DFT results

When a Cl atom (bonded to Si; Cl-Si 2.20 Å) of intact adsorbed Si2Cl6 on clean Si0.5Ge0.5(100)-p(2×2) with buckled dimers (coverage 0.82 per nm²) is calculated with PBEsol ΔSCF on r2SCAN+rVV10 geometries (remark: its lab check passed, but had no case like this; one random arrangement of the alloy; at best metastable, as a reacted form is lower), the Cl 2p3/2 binding energy (referenced to the vacuum level of the adsorbate-free surface, calibrated to one measured line) is 203.15 eV.
When a Cl atom (in Cl3Si; bonded to Si, and to Hf of the surface) of reacted SiCl4 (split into Cl3Si (on Hf and O) and Cl (on Hf)) on F-terminated monoclinic HfO2(001) (7.6 bridging F/nm²) (coverage 0.95 per nm²) is calculated with PBEsol ΔSCF on r2SCAN+rVV10 geometries (remark: its lab check passed, but had no case like this; one of several forms of this termination; the surface is metastable, as it has a lower form; other products may be lower), the Cl 2p3/2 binding energy (referenced to the vacuum level of the adsorbate-free surface, calibrated to one measured line) is 205.76 eV.